a NbIr3(110)/SnO2(110) stack was studied in r2SCAN+rVV10 (remark: this method failed a lab check: work of separation), where its work per unit area to separate the interface into two free surfaces equals 2.08 J m-2.

Within r2SCAN+rVV10, P-3m1 MgCl2(0001) on I-42d AgInSe2(103), fit 2 is found to have a work per unit area to separate the interface into two free surfaces of 0.139 J m-2, a shortest interfacial contact distance of 3.38 angstrom and an interface dipole Δ of -0.0504 eV.

Within r2SCAN+rVV10, a NaCl(100)/KTbS2(10-14) stack is found to have a work per unit area to separate the interface into two free surfaces of 0.250 J m-2, a shortest interfacial contact distance of 3.00 angstrom and an interface dipole Δ of -0.414 eV.

an Ag(111)/Na2Te(111) stack was studied in r2SCAN+rVV10 (remark: this method failed a lab check: work of separation), where its work per unit area to separate the interface into two free surfaces equals 0.531 J m-2.

Within r2SCAN+rVV10, an InGaO3(0001)/trigonal La2O3(0001) stack is found to have a work per unit area to separate the interface into two free surfaces of 1.27 J m-2, a shortest interfacial contact distance of 1.83 angstrom and an interface dipole Δ of -0.520 eV.

Within r2SCAN+rVV10, Pnma PtSi(101) on P63/mmc Hf(0001) is found to have a work per unit area to separate the interface into two free surfaces of 4.26 J m-2, a shortest interfacial contact distance of 2.59 angstrom and a work function difference (PtSi minus Hf) of 0.438 eV.

F-43m CuCl(110) on F-43m AlP(110) was studied in r2SCAN+rVV10, where its work per unit area to separate the interface into two free surfaces equals 1.35 J m-2, its shortest interfacial contact distance equals 2.17 angstrom and its interface dipole Δ equals -0.491 eV.

an AlAs(110)/BeTe(110) stack was studied in r2SCAN+rVV10, where its work per unit area to separate the interface into two free surfaces equals 1.52 J m-2, its shortest interfacial contact distance equals 2.22 angstrom and its interface dipole Δ equals 0.0473 eV.

Within r2SCAN+rVV10, R-3c GaF3(01-12) on R-3m Bi2Se3(0001) is found to have a work per unit area to separate the interface into two free surfaces of 0.214 J m-2, a shortest interfacial contact distance of 2.91 angstrom and an interface dipole Δ of 0.259 eV.

Within r2SCAN+rVV10, Fm-3m LiF(100) on R-3m Sr2NBr(0001) is found to have a work per unit area to separate the interface into two free surfaces of 0.131 J m-2, a shortest interfacial contact distance of 2.93 angstrom and an interface dipole Δ of 0.209 eV.

Within r2SCAN+rVV10, a CaF2(111)/SbI3(0001) stack is found to have a work per unit area to separate the interface into two free surfaces of 0.207 J m-2, a shortest interfacial contact distance of 3.21 angstrom and an interface dipole Δ of 0.0752 eV.

R-3m Sr2NBr(10-14) on Cmcm CaPtO3(010) was studied in r2SCAN+rVV10, where its work per unit area to separate the interface into two free surfaces equals 2.57 J m-2, its shortest interfacial contact distance equals 2.25 angstrom and its interface dipole Δ equals -5.93 eV.

Within r2SCAN+rVV10, Pm-3m LuPd(100) on Fm-3m CaO(100) (remark: this method failed a lab check: work of separation) is found to have a work per unit area to separate the interface into two free surfaces of 1.64 J m-2.

a KMgF3(100)/Y2Si2O7(110) stack was studied in r2SCAN+rVV10, where its work per unit area to separate the interface into two free surfaces equals 1.14 J m-2, its shortest interfacial contact distance equals 1.98 angstrom and its interface dipole Δ equals -0.521 eV.

a NaF(100)/Na2HgO2(110) stack was studied in r2SCAN+rVV10, where its work per unit area to separate the interface into two free surfaces equals 0.693 J m-2, its shortest interfacial contact distance equals 2.37 angstrom and its interface dipole Δ equals -0.440 eV.

Within r2SCAN+rVV10, Fm-3m Ca(100) on Fm-3m HfN(100) is found to have a work per unit area to separate the interface into two free surfaces of 1.06 J m-2, a shortest interfacial contact distance of 2.67 angstrom and a work function difference (Ca minus HfN) of 0.690 eV.